When the reaction O-Hf(MeCp)2(OMe)* + H2O → O-Hf(MeCp)(OH)(OMe)* + MeCpH (co-reactant's ligand exchange; following O-H* + Hf(MeCp)2Me(OMe) → O-Hf(MeCp)2(OMe)* + CH4; the grafted Hf is bonded to one O of the surface) on hydroxylated (101) surface of α-cristobalite SiO2, 4.9 OH nm⁻², all single silanols (1.63 nm² supercell) is calculated with RPBE//r2SCAN+rVV10 (remark: r2SCAN+rVV10 missed its lab check on barriers; a higher saddle may lie on the way), the Ea,fwd, largest local-minimum-to-saddle rise is 1.15 eV, the transition-state energy relative to the separated reactants is 0.79 eV and the reverse reaction barrier, largest minimum-to-saddle-point rise is 1.35 eV. When the band of the antisymmetric Si-C stretch of CH3 bonded to Si (mixed with the rock of CH3 bonded to Si; 2 modes per cell) at the reacting site after the step Si-H* + SiMe3(NMe2) → Si-SiMe3* + HNMe2 on hydrogen-terminated silicon (110) with one hydrogen atom on every surface atom (1.3 nm² surface cell) is calculated with r2SCAN+rVV10 (remark: the product may have lower forms), the mean length of the bonds involved in the stretch is 1.874 Å, the axial component of the bond's Cartesian interatomic force constant is 13.9 eV/Å² and the share of the assigned vibration in the band is 58 %. We ran HSE06 ΔSCF on r2SCAN geometries on an O atom (neighbours Ga at 1.85 Å (which has 4 O), Ga at 1.87 Å (5 O), Ga at 1.93 Å (5 O)) in amorphous In-Ga mixed oxide with a molar In-to-Ga ratio of 1:5 (quenched structure 3, no defects) (remark: not checked against measurements; a learned potential made the glass) and found that its O 1s core-level binding energy shift relative to the O average in the defect-free film is 0.08 eV. We ran harmonic transition-state theory on rev-vdW-DF2 on scission of CH3NH2* into CH3* and NH2* on Al-terminated ZrAl3 (110) in the D0₂₃ (ZrAl3-type) structure (remark: this method missed its lab check on barriers) and found that its log₁₀ of the forward rate constant kf (s⁻¹) at 200 °C is -2.9, its log₁₀ of the forward rate constant kf (s⁻¹) at 300 °C is 0.1, its log₁₀ of the forward rate constant kf (s⁻¹) at 400 °C is 2.2, its log10(k_rev/s⁻¹) at 300 °C, per site at unit coverages is -11.4 and its log10 of the reaction probability per incident gas molecule at 300 °C is -7.1. We ran r2SCAN-D4/SMD//B3LYP-D4 on the aqueous cleavage of the B-O bond of BF2-OSi(OH)3 (a cluster model of borosilicate glass) by H2F3⁻ (3 further explicit waters, etchant at 1 mol/L, associative path) (remark: this method missed its lab check; no saddle was found, so a constrained structure stands in for it) and found that its ΔG(separated reactants → TS1) for B-O formation with 2 H transfers at 25 °C is 4.5 kJ/mol. When Ta(CH3C(CH2)(CH3)N) adsorbed on Si-terminated TaSi2(10-12) precovered with 15.7 Si per nm² (1.53 nm² cell) is calculated with rev-vdW-DF2 (remark: the surface itself rearranges; the layer has a lower arrangement that the search missed; the layer is metastable), the nearest-neighbour Ta_ads–Si_surf distance is 2.59 Å, the minimum Ta(ads)-Ta(surf) bond distance is 3.32 Å, the nearest-neighbour C_ads–Si_surf distance is 1.91 Å, the longest C-C bond length in the adsorbate is 1.55 Å, the Ta-N bond length of the adsorbed species is 1.82 Å and the C-N bond length of the adsorbed species is 1.43 Å. When the W_Hf defect in hafnium oxide (space group Pca21, no. 29) (q = -2, S = 1, approximate C1 symmetry) is calculated with hybrid DFT (HSE06) (remark: this charge is never the stable one; the electron may be partly the host's own), the N↑ − N↓ summed over all Hf atoms is 0.04 electrons, the N↑ − N↓ summed over all O atoms is 0.40 electrons and the N↑ − N↓ summed over all W atoms is 1.57 electrons. We ran DFT (r2SCAN) on an In atom (bonded to 6 O; 3.84 Å from the defect) at an O vacancy holding two H (charge +2; as one H on metal and a hydroxyl; the missing O was bonded to 1 In and 2 Zn; nearest metals Zn at 1.9 Å, Zn at 2.0 Å, In at 2.1 Å, In at 3.3 Å and Ga at 3.4 Å) in amorphous mixed oxide of indium, gallium and zinc in the atomic proportions 3:1:2 (remark: such values missed their lab check, which had only other elements; a learned potential made the glass) and found that its C_Q (e²qQ/h) of ¹¹⁵In is -181 MHz and its EFG asymmetry parameter η is 0.61. When an O vacancy with added H and F near the interface of amorphous HfO2 on amorphous SiO2 (0.3 Å into the amorphous HfO2 from interface 1) is calculated with hybrid DFT (HSE06) (remark: one site in one model; this method missed its lab check), the isotropic Hf-177 hyperfine coupling constant of the atom with the largest spin density, charge state +1 is 37.2 MHz. We ran rev-vdW-DF2 on outward fluorine transport at the (100)-oriented tungsten surface (1.2 F atoms/nm², from the lowest-energy site at a depth of 2.15–4.3 Å to the lowest-energy site within 2.15 Å below the surface) (remark: not checked against measurements) and found that its effective barrier for the overall process, ZPE not included is 0.08 eV, its zero-point vibrational energy (ZPVE) correction to the barrier height is -0.02 eV and its rate prefactor ν at 300 °C is 7.5e+12 s⁻¹. When zinc blende AlN with Be on 12.5% of the cation sites and Sn on 12.5% of the cation sites (stress-free, one quasi-random Al36Be6Sn6N48 cell) is calculated with r2SCAN+rVV10, the average QTAIM atomic charge of Al is 2.49 e, the average QTAIM atomic charge of Sn is 1.99 e, the average QTAIM atomic charge of Be is 1.73 e and the average QTAIM atomic charge of N is -2.33 e. We ran r2SCAN with a full core hole on an O atom (neighbours Ga at 1.82 Å (which has 4 O), Ga at 1.83 Å (4 O); 3.11 Å from the defect) at an O vacancy (charge 0; the missing O was bonded to 2 In, 1 Ga and 1 Zn; nearest metals Ga at 2.0 Å, Zn at 2.5 Å, In at 2.6 Å, In at 2.9 Å and Zn at 3.3 Å) in reduced-density amorphous InGaZnO4 (ρ = 4.75 g cm⁻³) (remark: such values missed their lab check; a learned potential made the glass) and found that its O K-edge XANES onset shift (same atom, with defect minus without) is -0.80 eV and its shift in the center of gravity of the O K-edge absorption relative to the same atom without the defect is -0.01 eV. When the bilayer of MoSSe (Se-Mo-S from the bottom) over MoSSe (S-Mo-Se from the bottom) along the sliding path from AbA BcB to AbA CaC (at 2 GPa vertical pressure, sites listed from the bottom up, capitals for anions) is calculated with optB86b-vdW (remark: not checked against measurements; sensitive to the choice of valence shells), the potential energy barrier for sliding one layer over the other is 26.91 meV per unit cell, the energy barrier per unit area for interlayer sliding is 2.987 meV/Å² and the theoretical shear strength for interlayer slip is 809 MPa. We ran harmonic transition-state theory on r2SCAN+rVV10//rev-vdW-DF2 on N2H4* → 2 NH2* on F-precovered Rh(111) (11.9 F/nm²) (supercell area of 1.01 nm²) (remark: the same calculation in rev-vdW-DF2 missed its lab check on clean surfaces' barriers; any barrier to entering the layer is left out; the slab's lower magnetic state isn't used) and found that its log₁₀ of the reaction probability per gas-surface collision at 300 °C, without blocking by the layer is 0.0. When In in place of one Ru atom in the top plane of the Ru(10-11) surface is calculated with rev-vdW-DF2, the height of the indium atom over the uppermost atoms of the pristine surface is 0.56 Å, the In displacement from the ideal lattice site is 0.58 Å, the nearest In–Ru separation is 2.75 Å, the atoms-in-molecules (AIM) charge of indium is 0.36 e and the maximum displacement of the host atoms is 0.10 Å. When a shorted capacitor of tetragonal (P4mm) PbZr0.5Ti0.5O3 (001) between V(001) electrodes (17 cation planes thick, ending in PbO, ordered alloy, bcc V strained to fit the film, single domain) is calculated with spin-polarized r2SCAN+rVV10 on geometries relaxed without spin (remark: the same calculation in HSE06 missed its lab check; the electrode is strained by up to 5.3%; an interface reacted), the electron injection barrier at the electrode from which the polarization points away is 0.92 eV, the electron injection barrier at the electrode to which the polarization points is 0.52 eV, the hole Schottky barrier height with polarization pointing away from the interface is 1.89 eV and the hole injection barrier at the electrode to which the polarization points is 2.29 eV.